Formula, Space group, Case, Theory, Remark, Result
BaCdGe, "P63/mmc, No. 194", r2SCAN structure, DFT-PBEsol, -, "product ρλ of resistivity and mean free path (constant mean free path, along a) 92.4 ×10⁻¹⁶ Ω m²; product ρλ of resistivity and mean free path (constant mean free path, along c) 241 ×10⁻¹⁶ Ω m²; product ρλ of resistivity and mean free path (constant mean free path, from the conductivity's mean over directions) 116 ×10⁻¹⁶ Ω m²"
C14 Laves phase KAu2, -, r2SCAN structure, r2SCAN + SOC, -, "product ρλ of resistivity and mean free path (constant mean free path, along a) 20.6 ×10⁻¹⁶ Ω m²; product ρλ of resistivity and mean free path (constant mean free path, along c) 21.1 ×10⁻¹⁶ Ω m²; product ρλ of resistivity and mean free path (constant mean free path, from the conductivity's mean over directions) 20.8 ×10⁻¹⁶ Ω m²"
LaPdAs, "P63/mmc, No. 194", r2SCAN structure, DFT (r2SCAN), -, "product ρλ of resistivity and mean free path (constant mean free path, along a) 108 ×10⁻¹⁶ Ω m²; product ρλ of resistivity and mean free path (constant mean free path, along c) 403 ×10⁻¹⁶ Ω m²; product ρλ of resistivity and mean free path (constant mean free path, from the conductivity's mean over directions) 143 ×10⁻¹⁶ Ω m²"
Cu4Al, "P213, No. 198", r2SCAN structure, LAK, -, product ρλ of resistivity and mean free path (constant mean free path) 18.6 ×10⁻¹⁶ Ω m²
testibiopalladite (PdSbTe), -, r2SCAN structure, DFT (r2SCAN), -, product ρλ of resistivity and mean free path (constant mean free path) 20.4 ×10⁻¹⁶ Ω m²
Nb5Cu4Si4, "I4/m, No. 87", r2SCAN structure, DFT-PBEsol, -, "product ρλ of resistivity and mean free path (constant mean free path, along a) 30.7 ×10⁻¹⁶ Ω m²; product ρλ of resistivity and mean free path (constant mean free path, along c) 23.1 ×10⁻¹⁶ Ω m²; product ρλ of resistivity and mean free path (constant mean free path, from the conductivity's mean over directions) 27.7 ×10⁻¹⁶ Ω m²"
Ca2Pd3Ge, "R-3m, No. 166", r2SCAN structure, r2SCAN + SOC, -, "product ρλ of resistivity and mean free path (constant mean free path, along a) 27.5 ×10⁻¹⁶ Ω m²; product ρλ of resistivity and mean free path (constant mean free path, along c) 13.9 ×10⁻¹⁶ Ω m²; product ρλ of resistivity and mean free path (constant mean free path, from the conductivity's mean over directions) 20.7 ×10⁻¹⁶ Ω m²"
YRe4Si2, "P42/mnm, No. 136", r2SCAN structure, DFT-PBEsol, -, "product ρλ of resistivity and mean free path (constant mean free path, along a) 20.1 ×10⁻¹⁶ Ω m²; product ρλ of resistivity and mean free path (constant mean free path, along c) 10.1 ×10⁻¹⁶ Ω m²; product ρλ of resistivity and mean free path (constant mean free path, from the conductivity's mean over directions) 15.1 ×10⁻¹⁶ Ω m²"
Cu2TiAl, "Fm-3m, No. 225", -, DFT (r2SCAN), not checked against measurements, product ρλ of resistivity and mean free path (constant mean free path) 11.5 ×10⁻¹⁶ Ω m²
Au3In2, "P-3m1, No. 164", r2SCAN structure, hybrid DFT (HSE06), the lattice has imaginary phonons at 295 K in one or more functionals, "product ρλ of resistivity and mean free path (constant mean free path, along a) 12.1 ×10⁻¹⁶ Ω m²; product ρλ of resistivity and mean free path (constant mean free path, along c) 16.3 ×10⁻¹⁶ Ω m²; product ρλ of resistivity and mean free path (constant mean free path, from the conductivity's mean over directions) 13.3 ×10⁻¹⁶ Ω m²"
Ni2Ge, "P63/mmc, No. 194", r2SCAN structure, r2SCAN + SOC, the lattice has imaginary phonons at 295 K in one or more functionals, "product ρλ of resistivity and mean free path (constant mean free path, along a) 7.54 ×10⁻¹⁶ Ω m²; product ρλ of resistivity and mean free path (constant mean free path, along c) 11.4 ×10⁻¹⁶ Ω m²; product ρλ of resistivity and mean free path (constant mean free path, from the conductivity's mean over directions) 8.50 ×10⁻¹⁶ Ω m²"
LuPtAl, "Pnma, No. 62", "r2SCAN structure, axes b < a < c", LAK, -, "product ρλ of resistivity and mean free path (constant mean free path, along a) 16.1 ×10⁻¹⁶ Ω m²; product ρλ of resistivity and mean free path (constant mean free path, along b) 15.9 ×10⁻¹⁶ Ω m²; product ρλ of resistivity and mean free path (constant mean free path, along c) 24.6 ×10⁻¹⁶ Ω m²; product ρλ of resistivity and mean free path (constant mean free path, from the conductivity's mean over directions) 18.1 ×10⁻¹⁶ Ω m²"
NbNiB, "Cmcm, No. 63", "r2SCAN structure, axes c < a < b", hybrid DFT (HSE06), -, "product ρλ of resistivity and mean free path (constant mean free path, along a) 15.2 ×10⁻¹⁶ Ω m²; product ρλ of resistivity and mean free path (constant mean free path, along b) 31.6 ×10⁻¹⁶ Ω m²; product ρλ of resistivity and mean free path (constant mean free path, along c) 17.4 ×10⁻¹⁶ Ω m²; product ρλ of resistivity and mean free path (constant mean free path, from the conductivity's mean over directions) 19.4 ×10⁻¹⁶ Ω m²"
Sc3OsC4, "Immm, No. 71", "r2SCAN structure, axes a < b < c", LAK, -, "product ρλ of resistivity and mean free path (constant mean free path, along a) 29.8 ×10⁻¹⁶ Ω m²; product ρλ of resistivity and mean free path (constant mean free path, along b) 8.72 ×10⁻¹⁶ Ω m²; product ρλ of resistivity and mean free path (constant mean free path, along c) 68.5 ×10⁻¹⁶ Ω m²; product ρλ of resistivity and mean free path (constant mean free path, from the conductivity's mean over directions) 18.4 ×10⁻¹⁶ Ω m²"
WAl4, "Cm, No. 8", "r2SCAN structure, axes c < a < b", DFT (r2SCAN), -, "product ρλ of resistivity and mean free path (constant mean free path, from the conductivity's mean over directions) 34.3 ×10⁻¹⁶ Ω m²"
L21 ScAg2In, -, r2SCAN structure, r2SCAN + SOC, -, product ρλ of resistivity and mean free path (constant mean free path) 15.6 ×10⁻¹⁶ Ω m²
LiPtGa2, "Fm-3m, No. 225", r2SCAN structure, r2SCAN + SOC, -, product ρλ of resistivity and mean free path (constant mean free path) 11.8 ×10⁻¹⁶ Ω m²
Ni3AuSi6, "R-3m, No. 166", r2SCAN structure, DFT (r2SCAN), -, "product ρλ of resistivity and mean free path (constant mean free path, along a) 13.1 ×10⁻¹⁶ Ω m²; product ρλ of resistivity and mean free path (constant mean free path, along c) 63.6 ×10⁻¹⁶ Ω m²; product ρλ of resistivity and mean free path (constant mean free path, from the conductivity's mean over directions) 17.8 ×10⁻¹⁶ Ω m²"
L12 TaIr3, -, r2SCAN structure, DFT-PBEsol, -, product ρλ of resistivity and mean free path (constant mean free path) 13.1 ×10⁻¹⁶ Ω m²
Mg2Rh, "I4/mmm, No. 139", -, TASK, not checked against measurements, "product ρλ of resistivity and mean free path (constant mean free path, along a) 14.5 ×10⁻¹⁶ Ω m²; product ρλ of resistivity and mean free path (constant mean free path, along c) 10.7 ×10⁻¹⁶ Ω m²; product ρλ of resistivity and mean free path (constant mean free path, averaged over directions) 12.9 ×10⁻¹⁶ Ω m²"
YPd3S4, "Pm-3n, No. 223", r2SCAN structure, LAK, -, product ρλ of resistivity and mean free path (constant mean free path) 28.8 ×10⁻¹⁶ Ω m²
ZrTiAs, "I4/mmm, No. 139", r2SCAN structure, r2SCAN + SOC, -, "product ρλ of resistivity and mean free path (constant mean free path, along a) 13.2 ×10⁻¹⁶ Ω m²; product ρλ of resistivity and mean free path (constant mean free path, along c) 54.9 ×10⁻¹⁶ Ω m²; product ρλ of resistivity and mean free path (constant mean free path, from the conductivity's mean over directions) 17.7 ×10⁻¹⁶ Ω m²"
L21 Cu2HfAl, -, -, TASK, not checked against measurements, product ρλ of resistivity and mean free path (constant mean free path) 11.9 ×10⁻¹⁶ Ω m²
β-ZrSi, "Cmcm, No. 63", "r2SCAN structure, axes c < a < b", r2SCAN + SOC, -, "product ρλ of resistivity and mean free path (constant mean free path, along a) 26.6 ×10⁻¹⁶ Ω m²; product ρλ of resistivity and mean free path (constant mean free path, along b) 24.0 ×10⁻¹⁶ Ω m²; product ρλ of resistivity and mean free path (constant mean free path, along c) 21.2 ×10⁻¹⁶ Ω m²; product ρλ of resistivity and mean free path (constant mean free path, from the conductivity's mean over directions) 23.7 ×10⁻¹⁶ Ω m²"